Computed values

Mg2HgZnSe4 (#121), (114) surface plane by r²SCAN+rVV10 -> surface energy per unit area 0.6 J/m2
Cd32Te16Se16I (#121), no spin by r²SCAN+rVV10 -> calculated density 5.68 g/cm³, atomisation energy per atom 2.51 eV atom⁻¹, density of states at the Fermi level 0.172 per eV per atom
strontium orthoplumbate (#55) by DD-RSH-CAM with spin-orbit coupling -> theoretical difference between the lowest direct and fundamental band gaps (E_dir − Eg) in DD-RSH-CAM 0.24 eV
NbPt (Pmma), (100) surface by r2SCAN -> surface energy per unit area 2.3 J/m2
Sc4TeS2 (#63), (001) surface plane by PBEsol -> work function Φ 3.4 eV
RbCu2TaSe4 (#40) by HSE06 -> theoretical minimum direct band gap 2.61 eV, theoretical E_gap with SO coupling 2.56 eV
Ca3PdCu (#146) by r2SCAN -> G 16 GPa, E-modulus 42 GPa
Au2Al (#62) by r2SCAN -> magnetization M 0.0 μ_B/atom
L12 Cu3Al, H in an interstitial position (H_i) by r2SCAN -> binding energy (BE) of one additional H atom -0.62 eV, effective volume of one added hydrogen atom 2.9 Å3, change in total cell magnetisation on addition of one hydrogen atom 0.00 μB
Mg3Pd20P6 (#225) by r2SCAN -> theoretical band gap 0.0 eV
Ti2VO4 (#12) by r²SCAN+U -> formation energy per atom -2.7 eV atom⁻¹
GeSiTe3 (P-31m), neutral Te vacancy, Te-rich by r2SCAN -> E_f 1.2 eV
MgGeSb2 (#122), substitutional Ni on the Ge site (Ni_Ge) by the study of a defect (r²SCAN+rVV10, against HSE06's band edges) -> defect formation energy at mid-gap under the most favorable growth conditions 1.75 eV
LaZnGa (P63mc) by r²SCAN+rVV10 -> calculated density 6.65 g/cm³, energy above the lowest-energy combination of other phases -15 meV/atom, atomisation energy per atom 3.61 eV atom⁻¹, density of states at the Fermi level 0.08 per eV per atom
sodium metaphosphate (#2) by r2SCAN -> theoretical band gap 6.1 eV
Cs2Th3Te6 (#12) by r²SCAN+rVV10 -> formation energy per atom -1.4 eV atom⁻¹
SiTeS (#14) by r²SCAN+rVV10 -> vacuum potential step across an isolated monolayer 0.00 eV
CaGa2Sb2 (#166), (10-17) surface plane by r2SCAN -> surface energy per unit area 0.6 J/m2
cubic nickel diphosphide (#205), C in an interstitial position (C_i) by r2SCAN -> effective volume of one added carbon atom 11.4 Å3, change in total cell magnetisation on addition of one carbon atom 0.00 μB
HfTiN (#164), (10-13) surface plane by r2SCAN -> work function Φ 3.4 eV
NaInS2 (#166) by HSE06 -> theoretical minimum direct band gap 3.02 eV
Zn2Sn2Sb3As (#5) by r²SCAN+rVV10 -> formation energy per atom -0.1 eV atom⁻¹
MgCd8Zn7Te12Se4 (#1) by HSEsol -> formation energy per atom -0.6 eV atom⁻¹
Ti4TaIr (#123) by r2SCAN -> formation energy per atom -0.3 eV atom⁻¹
tricopper silicide (#194), Fe in an interstitial position (Fe_i) by r2SCAN -> effective volume of one added iron atom 22.3 Å3, change in total cell magnetisation on addition of one iron atom 2.33 μB
Hf3ZrN3 (#217) by r2SCAN -> B0 222 GPa
TiRhAs (#62) by LDA -> magnetization M 0.0 μ_B/atom
HgZrS2 (#2) by vdW-DF3-opt2 -> formation energy per atom -1.2 eV atom⁻¹
Sc4Te2Se3 (C2/m) by r2SCAN -> G 39 GPa, E-modulus 97 GPa
Al2SbAs (#122) by a search for surface states (r²SCAN+rVV10) (remark: may differ on a face or cut of like energy) -> theoretical energy depth to which empty surface states extend into the bandgap 0.46 eV, theoretical in-gap extent of occupied surface states above the bulk VBM 0.00 eV, theoretical part of the energy gap Eg taken up by surface states 0.46 eV
YIn3S6 (#11) by r2SCAN -> atomic volume 22 A^3/atom
Co3Ge5Si (#12) by r2SCAN (remark: the magnetic order is undecided) -> maximum local magnetic moment 0.52 μB, magnetization 0.08 T, modulus of the electron spin polarization P(EF) 8 %, ferromagnetic stabilization energy relative to the lowest competing magnetic order 3 meV per magnetic atom